First-principles data

1. theta-TaN (P-6m2): PBEsol density of states within about 0.4 eV of the Fermi energy 0.062 states/eV per atom
2. Sc2InN (R-3m), V_Sc×, 28 atoms per supercell: r2SCAN density of states within about 0.4 eV of the Fermi energy 0.476 states/eV per atom
3. Ba4CoNi3Ga8 (Cm): HISS density of states within about 0.4 eV of the Fermi energy 0.472 states/eV per atom
4. Ti2Si (I4/mcm): PBEsol density of states within about 0.4 eV of the Fermi energy 0.654 states/eV per atom
5. Ti2FeIr (P4/mmm): PBEsol density of states within about 0.4 eV of the Fermi energy 0.762 states/eV per atom, spin polarization around the Fermi energy 32.48 %, largest local spin magnetic moment μ_spin 0.940 μB
6. La2ZnO2 (I4/mmm), neutral O vacancy, 25-atom cell: PBEsol density of states within about 0.4 eV of the Fermi energy 0.619 states/eV per atom
7. Sc2RhZn (Fm-3m), V_Rh×, 32 atoms per supercell: r2SCAN+SOC density of states within about 0.4 eV of the Fermi energy 0.598 states/eV per atom
8. TiMo3S7Se (Pm), Cl_S (site 6 of 7), 1/28 substitution: r2SCAN+D3(BJ) density of states within about 0.4 eV of the Fermi energy 0.275 states/eV per atom
9. Hf2NiSi3 (Fmmm): PBEsol density of states within about 0.4 eV of the Fermi energy 0.264 states/eV per atom
10. YScIn6 (P4/mmm): LDA density of states within about 0.4 eV of the Fermi energy 0.441 states/eV per atom
11. Au5Ag2 (P-1), neutral Ag vacancy, 28-atom cell: PBEsol density of states within about 0.4 eV of the Fermi energy 0.284 states/eV per atom
12. Ti4SbN2S (P-6m2), V_N×, 32 atoms per supercell: HSE06 density of states within about 0.4 eV of the Fermi energy 0.428 states/eV per atom
13. TaZn2Ga4 (I4/mmm), V_Ta×, 28 atoms per supercell: PBEsol density of states within about 0.4 eV of the Fermi energy 0.231 states/eV per atom
14. AuCuZn2 (Pmmn), Mn_Cu, 1/8 substitution: PBEsol density of states within about 0.4 eV of the Fermi energy 0.308 states/eV per atom, spin polarization around the Fermi energy -7.07 %, cell spin magnetic moment 3.447 μB, largest local spin magnetic moment μ_spin 3.494 μB
15. SnGePbSi5 (Cm): LDA density of states within about 0.4 eV of the Fermi energy 0.098 states/eV per atom
16. Sr10Si10O (C2/m): r2SCAN density of states within about 0.4 eV of the Fermi energy 0.285 states/eV per atom
17. rhombohedral perovskite LaCuO3, Te_Cu, 1/8 substitution: SG4 density of states within about 0.4 eV of the Fermi energy 0.279 states/eV per atom
18. Bi3Se4 (R-3m): optB88-vdW density of states within about 0.4 eV of the Fermi energy 0.368 states/eV per atom
19. Cu3SiTe4 (I-42m), V_Te×, 32 atoms per supercell: r2SCAN density of states within about 0.4 eV of the Fermi energy 0.400 states/eV per atom
20. CaRh2GaSi (P4/nmm): HISS density of states within about 0.4 eV of the Fermi energy 0.259 states/eV per atom
21. Sc4IrCo2 (R-3m), Al_Co, 1/8 substitution: LDA density of states within about 0.4 eV of the Fermi energy 0.616 states/eV per atom
22. CaPtSiGe2 (I4mm): PBEsol density of states within about 0.4 eV of the Fermi energy 0.318 states/eV per atom
23. Fe5Ge3 (Im-3m): LDA density of states within about 0.4 eV of the Fermi energy 0.849 states/eV per atom, spin polarization around the Fermi energy 13.31 %, largest local spin magnetic moment μ_spin 2.492 μB [experimental value: Fe5Ge3 (B8_2, P63/mmc): ordered moment 1.9 μB (for Fe, 0 K, 2d site)]
24. CaRhCu4 (F-43m), neutral Rh vacancy, 24-atom cell: HISS density of states within about 0.4 eV of the Fermi energy 0.288 states/eV per atom
25. La4PtNi2Pd (Pmm2): HISS density of states within about 0.4 eV of the Fermi energy 0.613 states/eV per atom, excess enthalpy over a mechanical mixture of Pmm2 La4PtPd3 and Pmm2 La4PtNi3 8.719 meV per atom
26. RhZn2Ga (P4/mmm), Ag_Rh, 1/8 substitution: PBEsol density of states within about 0.4 eV of the Fermi energy 0.339 states/eV per atom
27. MoSn5 (I4/mcm), neutral Sn-on-Mo antisite, 24-atom cell: r2SCAN+D3(BJ) density of states within about 0.4 eV of the Fermi energy 0.408 states/eV per atom
28. La14InSn (P4/mmm), In_i×, 32 atoms per supercell: vdW-DF2 density of states within about 0.4 eV of the Fermi energy 1.444 states/eV per atom
29. hexagonal ZrO (P-62m), In substituting for Zr (6-fold site), 1 in 18: HSE06 density of states within about 0.4 eV of the Fermi energy 0.146 states/eV per atom
30. TaPtSi (Pnma): AM05 density of states within about 0.4 eV of the Fermi energy 0.518 states/eV per atom
31. Ti2V11 (R-3m): r2SCAN+rVV10 density of states within about 0.4 eV of the Fermi energy 1.221 states/eV per atom
32. Sc4AuGa3 (Pmm2), neutral Sc interstitial, 32-atom cell: r2SCAN density of states within about 0.4 eV of the Fermi energy 0.715 states/eV per atom